crystal & case & theory & remark & result \\
\hline
amorphous InGaZnO$_4$ & O atom (neighbours Ga at 1.87 Å (which has 4 O), Zn at 1.95 Å (4 O), Zn at 2.24 Å (5 O), In at 2.26 Å (6 O); 2.58 Å from the defect) at an O vacancy (charge +2; the missing O was bonded to 1 In, 1 Ga and 2 Zn; nearest metals Zn at 2.2 Å, Zn at 2.4 Å, Ga at 2.5 Å, In at 2.6 Å and Ga at 3.5 Å), spectral broadening 1 eV, measured ZnO peak used as the energy calibration standard & r²SCAN with a full core hole & such values missed their lab check; a learned potential made the glass & onset energy of the oxygen K-edge NEXAFS spectrum at the 0.25 Mb level 532.33 eV; E$_{centroid}$ (O K-edge XAS, 528–548 eV) 538.35 eV; E$_{peak}$ (O K-edge XAS, peak 1 of 2) 534.1 eV; E$_{peak}$ (O K-edge XAS, 2nd of 2 peaks) 545.1 eV \\
a-In$_2$O$_3$ & reaction In-O + NH3 → In-NH2 + H-O of one molecule with one In-O bond, site: one bond selected for low TS energy, length: 2.21 Å, attacked In neighbours: 5 O, leaving O neighbours: 4 In, angles to the bond at O: 86°, 94°, 146° & transition-state theory on r²SCAN+rVV10 & not checked against measurements; a learned potential made the glass; other bonds change too; may be several orders of magnitude too high; the search is unsure in glasses with a metal; counted from a lower form of the glass; no tunnelling or back reaction & decadic logarithm of the rate in s⁻¹, normalised per bond, with the dissolved molecules in equilibrium with 1 bar of gas at 25 °C -8.9 \\
gaseous IrCl2(NH2) & name: amidodichloroiridium & G0W0@ωB97X-D3(BJ)//ωB97X-D3(BJ) & not checked against measurements & BE of occupied level 1 (levels counted from the highest, degeneracies grouped) 8.6 eV; BE of occupied level 2 (levels counted from the highest, degeneracies grouped) 8.7 eV; BE of occupied level 3 (levels counted from the highest, degeneracies grouped) 9.3 eV; BE of occupied level 4 (levels counted from the highest, degeneracies grouped) 11.3 eV; BE of occupied level 5 (levels counted from the highest, degeneracies grouped) 12.2 eV; BE of occupied level 6 (levels counted from the highest, degeneracies grouped) 12.2 eV \\
InN(0001) with co-adsorbed H on surrounding sites & reaction C2H5* + H* → C2H6(g) (recombinative desorption) at two neighbouring top atoms (In-C2H5 and In-H), θ_H = 0.75 ML, cell area 1.30 nm² & r²SCAN+rVV10 & not checked against measurements; its electronic state is in doubt & ΔE$_{rxn}$ (separated products) 0.54 eV; surface reaction energy excluding product desorption 0.11 eV; desorption energy E$_{des}$ (gaseous product) 0.43 eV \\
alpha-quartz silicon(IV) oxide & C$_{\mathrm{O}}$-N$_{\mathrm{O}}$, lowest-energy configuration for each charge state & DD-r²SCAN & not checked against measurements & charge-state transition level (+/0) referenced to the VBM 5.00 eV \\
oxidative addition Pt(CH$_2$CHCH$_2$)$_2$(g) + HCl(g) → PtH(CH$_2$CHCH$_2$)$_2$Cl(g) & - & PBE0-D3(BJ)//ωB97X-D3(BJ) & the same calculation in ωB97M-V missed its lab check on transition metals' reaction enthalpies; a species has a lower, rearranged form & ΔH of reaction at 298 K 13.0 kJ mol⁻¹ \\
an extra Ag atom in hydrogenated amorphous carbon (a-C:H) with 36% H & charge 0, mean over cells' lowest sites & DFT-r2SCAN & this method missed its lab check; the glass is a bond-switching model; charge or spin leaves the guest in some cells & nearest-neighbor distance of Ag 1.88 angstrom \\
gaseous SbCl & name: antimony monochloride & binary-encounter-Bethe (BEB) theory on G0W0 levels//ωB97X-D3(BJ) & not checked against measurements & electron-impact TICS at 10 eV 0.383 Å²; electron-impact TICS at 12 eV 0.973 Å²; electron-impact TICS at 15 eV 2.53 Å²; electron-impact TICS at 20 eV 4.71 Å²; electron-impact TICS at 30 eV 7.21 Å²; electron-impact TICS at 50 eV 8.59 Å² \\
magnesium monoxide & point defect Ag$_{\mathrm{Mg}}$, spin state with total moment 1 μB for defect charge +2 and 2 μB for defect charge +1 & DFT-HSE06 & - & configuration coordinate displacement ΔQ for the +2/+1 transition 1.30 amu^½ Å; maximum ionic displacement between the +2 and +1 charge states 0.13 angstrom \\
reaction Al(dmap)* → Al* + dmap* on Al/Cu-terminated η2-CuAl(001) (axes b < c < a) & dmap: 1-dimethylamino-2-propoxide & optB88-vdW//rev-vdW-DF2 & this method puts whole depositions too far uphill & ΔE$_{rxn}$ (species adsorbed separately) 0.20 eV \\
aluminium nitride & B$_{\mathrm{Al}}$-S$_{\mathrm{N}}$, charge state +1 & DFT-r2SCAN & - & average net Bader charge of 2 aluminum atoms at a distance of 3.7 Å from the defect centre 2.40 e \\
reaction CoCp2* → Co(cyclo[CCHCHCHCH])(Cp)* + H* on Co/Si-terminated CoSi(100) precovered with 3.8 I per nm² & simulation cell of 1.56 nm² in the surface plane & RPBE//rev-vdW-DF2 & the search may have missed a lower arrangement of the layer; any barrier to entering the layer is left out & transition-state energy referenced to the vapor-phase reactant -0.15 eV \\
a Si vacancy near the interface of Si2N2O on Si(001) & 3.5 Å into the Si from interface 2, at a site bonded to 4 Si & HISS & one site in one model; shallow levels aren't counted; a nearby site is lower; a lower state of another sort isn't counted; includes a wider rearrangement of the stack; the carrier is trapped on other atoms nearby; its rebonding leaves an atom further out short of a bond & thermodynamically stable charge state with the Fermi level at the Si valence band maximum 1 e; equilibrium defect charge for the Fermi level at E$_C$ of Si -2 e \\
reaction Hf(NH2)Cp2Cl* → HfCp2(NH)Cl* + H* on Hf/N-terminated HfN(100) & - & rev-vdW-DF2 & - & length of the breaking N-H bond in the transition state 1.47 angstrom; ν‡ (magnitude of the imaginary frequency, fixed slab) 1212 cm^-1; Bader charge on the adsorbate in the transition state (net) -0.72 e; ZPE(TS) − ZPE(reactant state) -0.12 eV \\
a free-standing (101) film of 8 cation layers cut from polar orthorhombic (Pca21) ZrO2 & polar axis c, with 1 × (O replaced by NH) on each face per 37 Å² cell & r²SCAN+rVV10 & not checked against measurements; it may have no barrier to the lower form; only metastable & Δd_3,4/d$_{bulk}$ (cation layers counted from the positive-polarization face) -3.6 %; Δd_4,5/d$_{bulk}$ (cation layers counted from the positive-polarization face) 1.7 %; Δd_5,6/d$_{bulk}$ (cation layers counted from the positive-polarization face) 1.3 %; Δd_6,7/d$_{bulk}$ (cation layers counted from the positive-polarization face) 4.7 % \\
a-InZnO (In:Zn = 1:3) & O atom (bonded to 1 In and 3 Zn; to 4 Zn without the defect; 2.59 Å from the defect) at two interstitial H from a split H2 (charge 0; as one H on metal and a hydroxyl; the metals nearest to either H are Zn at 1.6 Å, Zn at 1.7 Å, Zn at 2.5 Å, Zn at 2.5 Å and In at 2.7 Å) & DFT-r2SCAN & such values missed their lab check; a learned potential made the glass; includes a lasting rearrangement of the glass & ¹⁷O quadrupole coupling constant (C_Q) 2.95 MHz; asymmetry η$_Q$ of the quadrupole coupling tensor 0.62 \\
reactant complex (RC) for the ligand-exchange reaction RhF$_6$ + TiCl$_4$ → RhClF$_5$ + TiCl$_3$F in the gas phase & quartet spin state & ωB97X-D3(BJ) & - & S − ΣS(free reactants) at 298 K, 1 bar -142.7 J/(mol K); internuclear distance R(F–Ti) of the additional bond between the two reactant fragments 2.11 angstrom; Mayer bond index of the additional F–Ti bond joining the two reactants 0.33; q$_{Hirshfeld}$ (first reactant fragment) -0.21 e; net unpaired spin population on the atoms from the first reactant 2.00 \\
electron-impact ion-pair formation from gas-phase Sc(C(CH3)3)Cl$_2$, e⁻ + Sc(C(CH3)3)Cl$_2$ → ScCl$_2$⁻ + (CH3)3C⁺ + e⁻ & - & PBE0-D3(BJ)//ωB97X-D3(BJ) & not checked against measurements & thermochemical reaction threshold ΔE(0 K) 7.86 eV \\
OH-bearing amorphous Al$_2$O$_3$, rearranged & recoil ejection of Al(OH) from the surface, centre-of-mass kick of 17.14 eV on Al(OH) along the outward normal, anchored by 3 Al-O bonds, Al 1.63 Å under the highest atom, 1.11 nm² cell, 0 K, one trajectory, fragment defined as the kicked atoms plus attached ligands, excluding any that came off & r²SCAN molecular dynamics & a learned potential made the glass & E$_{kin}$,n of the outgoing fragment at 6.26 fs 15.28 eV; E$_{kin}$,n of the outgoing fragment at 12.77 fs 12.20 eV; E$_{kin}$,n of the outgoing fragment at 19.71 fs 9.04 eV; E$_{kin}$,n of the outgoing fragment at 28.73 fs 5.65 eV; E$_{kin}$,n of the outgoing fragment at 40.56 fs 2.50 eV; E$_{kin}$,n of the outgoing fragment at 58.51 fs 1.63 eV \\
non-crystalline In–Ga–Zn oxide with [In]:[Ga]:[Zn] = 2:1:3 & 36 Zn atoms, non-defective cell, melt-quench realization 3 & DFT-r2SCAN & not checked against measurements; a learned potential made the glass & rms deviation of per-atom initial-state Zn 1s shifts from their mean 0.30 eV; most negative Zn 1s core-level binding-energy shift from the average (initial-state approximation) -0.89 eV; maximum initial-state Zn 1s CLS (site BE minus the atoms' mean BE) 0.81 eV \\
zinc monoxide & point defect Mo$_{\mathrm{Zn}}$, charge +2, spin 1, about C3v symmetry, nucleus: Mo with 5 O at 1.91 to 2.19 Å, part of the defect and with the most spin & DFT-HSE06 & transition-metal guests' couplings missed their lab check; the orbital term is left out, and may be large & ⁹⁵Mo HFC tensor principal component closest to zero 59.1 MHz; ⁹⁵Mo HFC tensor principal component (intermediate in magnitude) 106 MHz; ⁹⁵Mo principal hyperfine coupling constant of largest magnitude 106 MHz; core-polarisation component of the molybdenum-95 isotropic hyperfine interaction 17.9 MHz \\
β-trisilicon tetranitride & Hf$_{\mathrm{Si}}$-Hf$_{\mathrm{Si}}$, charge -1, spin 1/2, about C1 symmetry, nucleus: Si with 4 N at 1.68 to 1.74 Å, 3.24 Å from the atom with the most spin & r²SCAN on HSE06 geometries & the isotropic part lacks core polarization & ²⁹Si a$_{iso}$ -6.93 MHz; b(²⁹Si) (A∥ = a + 2b) -0.57 MHz \\
H_i near the interfaces of HfO$_2$ with a SiO$_2$ interlayer on Si(001) & 2.8 Å on the a-SiO$_2$ side of interface 3, the second one between SiO$_2$ and HfO$_2$, +1 state bonded to 1 O, -1 state bonded to 1 Hf & DFT-HSE06 & one site in one model; shallow levels aren't counted & thermodynamically stable charge state with the Fermi level at the Si valence band maximum 1 e; equilibrium defect charge for the Fermi level at E$_C$ of Si -1 e \\
Ru diffusion along the Σ5 (210)[001] symmetric tilt grain boundary in fcc Cu & - & DFT-PBEsol & the same calculation in r2SCAN missed its lab check & energy of substitutional Ru above the most favourable Ru configuration there 0.00 eV; relative stability of the Ru_Cu–V_Cu pair (energy above the most stable Ru state there) 0.39 eV; excess energy of interstitial or interstitialcy Ru over the most favorable Ru state there 0.19 eV \\